{"formula": "α-quartz SiO2", "sg": "P3221", "case": "interstitial C, charge +1, spin 1/2, about C1 symmetry, nucleus: Si with 3 O at 1.58 to 1.59 Å and 1 C at 2.00 Å, 2.64 Å from the atom with the most spin", "xc": "PBEsol on HSE06 geometries", "remark": "a lower, rearranged state exists; the isotropic part lacks core polarization", "isotropic hyperfine constant a(²⁹Si) [MHz]": -165, "anisotropic ²⁹Si hyperfine constant b (A∥ = a + 2b) [MHz]": -13.8}
{"formula": "aniline adsorbed on chlorinated monoclinic HfO2(-111), with 2.3 terminal Cl and 6.9 bridging Cl per nm²", "case": "coverage 0.76 per nm², intact", "xc": "HSE06-D3//r2SCAN+rVV10", "remark": "not checked against measurements", "electronic adsorption energy ΔE_ads, exothermic negative [eV]": -0.76}
{"formula": "cubic copper (Cu)", "sg": "Fm-3m", "case": "interstitial-substitutional B-P pair (P on the Cu site), 108-site supercell", "xc": "DFT-r2SCAN", "remark": "not checked against measurements; the lone B has another site of nearly the same energy; only an order of magnitude, with no vibrational entropy", "log10 of the equilibrium association constant K = [XY]/([X][Y]) in dilute solution at 100 °C (pair and free-solute concentrations per host atom)": 6.7, "log10 of the equilibrium association constant K = [XY]/([X][Y]) in dilute solution at 400 °C (pair and free-solute concentrations per host atom)": 4.0}
{"formula": "wurtzite GaN with Y on 16.7% of the cation sites", "case": "(0001) film at +2% biaxial strain, one quasi-random Ga40Y8N48 cell, lowest unconstrained path found for polarization reversal in 48 formula units", "xc": "DFT-PBEsol", "remark": "not checked against measurements", "ferroelectric switching barrier [meV per formula unit]": 76.6}
{"formula": "gaseous Sr(C5Me5)2", "case": "name: bis(pentamethylcyclopentadienyl)strontium", "xc": "ωB97X-D3(BJ)", "charge on the Sr atom from Hirshfeld population analysis (HPA) [e]": 0.64, "Hirshfeld charge on each pentamethylcyclopentadienyl ligand [e]": -0.32}
{"formula": "perovskite-type SrTiO3 in which calcium replaces 4 of the strontium atoms in 8 formula units", "case": "one quasi-random cell, (001) film at -2% biaxial strain, space group P42mc", "xc": "HSE06 on r2SCAN+rVV10 geometries", "remark": "not checked against measurements; for one orientation of the dopants", "theoretical band gap [eV]": 3.70}
{"formula": "orthorhombic HfOsSi", "sg": "Ima2", "case": "r2SCAN structure, axes c < a < b", "xc": "DFT-HSE06", "G/A (ballistic) across (111) [×10¹⁵ S/m²]": 0.224}
{"formula": "gas-phase ion-pair formation e⁻ + HNEt2 → NEt2⁺ (rearranged) + H⁻ + e⁻", "case": "parent molecule: diethylamine", "xc": "r2SCAN-D4//ωB97X-D3(BJ)", "remark": "not checked against measurements", "thermodynamic energy threshold E_thr at 0 K [eV]": 8.28}
{"formula": "clean Mo(110) surface", "case": "CF3C2H4SH adsorbed, 1.12 nm² cell, gas at 10 Pa", "xc": "transition-state theory on r2SCAN+rVV10", "log₁₀ of the equilibrium fractional surface coverage of the undissociated molecule at 250 °C, reactions excluded": 0.0}
{"formula": "amorphous indium gallium zinc oxide with an atomic ratio of In:Ga:Zn = 3:2:1", "case": "Ga atom (bonded to 4 O; to 5 O without the defect; 2.38 Å from the defect) at an O vacancy holding one H (charge +1; as H on metal; the missing O was bonded to 2 In and 2 Ga; nearest metals Ga at 2.1 Å, In at 2.2 Å, In at 2.2 Å, Ga at 2.4 Å and In at 3.5 Å)", "xc": "LAK on r2SCAN geometries", "remark": "such values missed their lab check; a learned potential made the glass", "⁷¹Ga quadrupolar coupling constant C_Q [MHz]": 27.1}
{"formula": "In in place of one W atom 3.1 Å below the W(100) surface", "xc": "r2SCAN+rVV10 on rescaled rev-vdW-DF2 geometries", "remark": "the same calculation in rev-vdW-DF2 missed its lab check on pure metals", "E_form(In_W) with respect to InH3(g) − 3/2 H2(g) and solid W [eV]": -0.22, "segregation energy relative to the equivalent site 4.6 Å below the surface (negative if this site is favored) [eV]": -0.36}
{"formula": "non-crystalline Ga2O3", "case": "O atom (neighbours Ga at 1.81 Å (which has 5 O), Ga at 1.90 Å (6 O), Ga at 2.23 Å (5 O)), defect-free, quenched sample 3", "xc": "HSE06 ΔSCF on r2SCAN geometries", "remark": "not checked against measurements; a learned potential made the glass", "O 1s chemical shift in binding energy, referenced to the average of all O sites in the defect-free film [eV]": -1.11}